Computed values

When CH₄ on O-precovered Pt(111) (quarter monolayer, fcc hollows, 2×2 periodicity) (non-dissociative adsorption, θ = 0.94 nm⁻²) is calculated with r2SCAN+rVV10, the d_min(H_ads···Pt_surf), nonbonded is 2.41 Å and the largest-magnitude change in C-H bond length on adsorption (signed) is 0.013 Å.